DFT results

Within DFT (r2SCAN), TaSi₂ (P6₂22) (C40 structure, in shear on (0001) along [01-10], other stresses relaxed) is found to have a d(Si–Si) (most elongated Si–Si bond, shear strain γ = 0%) of 2.547 Å, a d(Si–Si) (most elongated Si–Si bond, shear strain γ = 1.4%) of 2.553 Å, a d(Si–Si) (most elongated Si–Si bond, shear strain γ = 3.5%) of 2.564 Å, a d(Si–Si) (most elongated Si–Si bond, shear strain γ = 7%) of 2.586 Å, a d(Si–Si) (most elongated Si–Si bond, shear strain γ = 10.5%) of 2.617 Å and a d(Si–Si) (most elongated Si–Si bond, shear strain γ = 14%) of 2.654 Å.